Calculated properties

| Formula | experiment | Method | G_Hill [GPa] | E_VRH [GPa] | Elastic tensor component C11 [GPa] | Elastic tensor component C12 [GPa] | Elastic tensor component C13 [GPa] | Elastic tensor component C33 [GPa] |
|---|---|---|---|---|---|---|---|---|
| beta-tin(IV) nitride | Sn3N4 (γ, spinel, Fd-3m): shear modulus 64 GPa (nanoindentation) | SevenNet-0+D3(BJ) (machine-learned potential) | 27.98 | 77.37 | 148.0 | 102.7 | 69.17 | 214.5 |